First-principles data

vacancy on a Ge site near the interface of pseudomorphic Ge on (001) Si, 0.7 Å into the Ge from interface 1, at a site bonded to 2 Ge + 2 Si | HSE06 hybrid DFT (remark: one site in one model; shallow levels aren't counted) | stable charge with the Fermi level at the VBM of Ge: 0.00 e | stable charge with the Fermi level at the CBM of Ge: -2 e